Simulation summary

crystal	symmetry	theory	result
Y6CuS5	No. 12	r2SCAN	C11 153 GPa; C12 44.2 GPa; C13 60.8 GPa; C22 154 GPa; C23 61.2 GPa; C33 135 GPa
NbSn2	Fddd	r2SCAN	maximum ρλ over the transport axes 27.3 ×10⁻¹⁶ Ω m²
Co2Pd2AsP	P4mm	r2SCAN	shortest Co–P distance 2.19 Å; shortest Co–As distance 2.31 Å; shortest Pd–P distance 2.32 Å; shortest Pd–As distance 2.44 Å
Ba3GaAlSi2	No. 44	r2SCAN	interband ε_2 averaged over 800–2500 nm 9.8